Cl/Si(001)-(2×1), reaction SiH3(g) + Cl* → SiH3Cl(g) (abstraction by a radical) at a surface Si atom, surface cell area 2.36 nm²
functional: transition-state theory on HSE06-D3(BJ)//r2SCAN+rVV10 with a ωB97M-V cluster correction
remark: r2SCAN+rVV10 missed its lab check on barriers; a barrierless path may exist
log10 of the rate in s⁻¹ per unoccupied site for gas-phase reactant at 1 Torr crossing the barrier at 400 °C: 2.3
log10 of the rate in s⁻¹ per unoccupied site for gas-phase reactant at 1 Torr crossing the barrier at 600 °C: 2.7
log10 of the rate in s⁻¹ per unoccupied site for gas-phase reactant at 1 Torr crossing the barrier at 800 °C: 3.0
log10 of the rate in s⁻¹ per unoccupied site for gas-phase reactant at 1 Torr crossing the barrier at 1000 °C: 3.2

α-cristobalite SiO2(101) with 4.9 Si-H per nm², etch step (*O)3SiH + HCl(g) → (*O)2SiHCl + *OH (HCl breaking the Si-O back bond), 1.63 nm² supercell
functional: transition-state theory on rev-vdW-DF2//r2SCAN+rVV10
remark: r2SCAN+rVV10 missed its lab check on barriers
log10 of the forward rate per vacant site (s⁻¹) from the gas at a reactant partial pressure of 1 Torr and 25 °C: -16.1
log10 of the forward rate per vacant site (s⁻¹) from the gas at a reactant partial pressure of 1 Torr and 250 °C: -8.2
log10 of the forward rate per vacant site (s⁻¹) from the gas at a reactant partial pressure of 1 Torr and 600 °C: -4.0
log10 k (k in s⁻¹, reaction from the adsorbed state, 25 °C): -10.5
log10 k (k in s⁻¹, reaction from the adsorbed state, 250 °C): -1.1